Calculated properties

* GaCuRu$_{2}$Sc$_{4}$ (R-3m): r²SCAN perceptual lightness L* 73, a* -5, CIELAB b* 0.00, CIELAB chroma C* 5
* CaAu6Sn (P-1): r²SCAN perceptual lightness L* 87, a* 0.00, CIELAB b* 8, CIELAB chroma C* 8
* Pt$_{2}$B (P6$_{3}$/mmc): r²SCAN perceptual lightness L* 77, a* 1, CIELAB b* 3, CIELAB chroma C* 3
* Ni$_{2}$CaAs$_{2}$ (I4/mmm): r²SCAN perceptual lightness L* 76, a* -8, CIELAB b* 13, CIELAB chroma C* 15
* AgRuLa$_{2}$C (P4/mmm): r²SCAN perceptual lightness L* 79, a* 0.00, CIELAB b* 12, CIELAB chroma C* 12
* InPdSrBa (R3m): r²SCAN+rVV10 perceptual lightness L* 80, a* -6, CIELAB b* 17, CIELAB chroma C* 19
* SnRhFeHf (F-43m): r²SCAN perceptual lightness L* 70, a* -1, CIELAB b* -5, CIELAB chroma C* 5
* Pd$_{4}$Ca$_{2}$As$_{3}$P (P-4m2): r²SCAN perceptual lightness L* 79, a* -1, CIELAB b* 29, CIELAB chroma C* 29
* Ag3TeS3 (P21/m): r²SCAN perceptual lightness L* 65, a* -5, CIELAB b* 1, CIELAB chroma C* 5
* ZnIrRhGe (F-43m): r²SCAN perceptual lightness L* 76, a* -2, CIELAB b* 0.00, CIELAB chroma C* 2
* Au4InSn5 (Immm): r²SCAN perceptual lightness L* 88, a* 1, CIELAB b* 4, CIELAB chroma C* 4
* AuIrMg$_{4}$La$_{2}$ (Amm2): r²SCAN perceptual lightness L* 80, a* 1, CIELAB b* 0.00, CIELAB chroma C* 1
* Hf5Ru4Au (P4/mmm): r²SCAN perceptual lightness L* 75, a* 0.00, CIELAB b* 5, CIELAB chroma C* 5
* Ni$_{4}$Si (I4/m): r²SCAN perceptual lightness L* 82, a* 2, CIELAB b* 4, CIELAB chroma C* 5
* PtPdScY (Amm2): r²SCAN perceptual lightness L* 75, a* 1, CIELAB b* 4, CIELAB chroma C* 4
* Ga$_{6}$Ca (P4/mmm): r²SCAN perceptual lightness L* 84, a* 1, CIELAB b* 1, CIELAB chroma C* 1
* GaRuNiNb (I-4m2): r²SCAN perceptual lightness L* 81, a* -3, CIELAB b* 5, CIELAB chroma C* 6
* In$_{3}$Ir$_{2}$Ca$_{2}$ (C2/m): r²SCAN perceptual lightness L* 74, a* 4, CIELAB b* 2, CIELAB chroma C* 4
* Ni$_{2}$La$_{2}$AsP (P-6m2): r²SCAN perceptual lightness L* 72, a* 0.00, CIELAB b* 4, CIELAB chroma C* 4
* Ni$_{4}$Hf$_{3}$Sc (Pm): r²SCAN perceptual lightness L* 78, a* -1, CIELAB b* 5, CIELAB chroma C* 5
* LaCoGaN (P4/nmm): r²SCAN perceptual lightness L* 73, a* -1, CIELAB b* 10, CIELAB chroma C* 10
* InZrSb (P4/nmm): r²SCAN+rVV10 perceptual lightness L* 82, a* 3, CIELAB b* 1, CIELAB chroma C* 3
* Ir3Cu (R-3m): r²SCAN perceptual lightness L* 90, a* 0.00, CIELAB b* 6, CIELAB chroma C* 6
* Y3HfSb5 (P63/mcm): r²SCAN+rVV10 perceptual lightness L* 78, a* -1, CIELAB b* 2, CIELAB chroma C* 3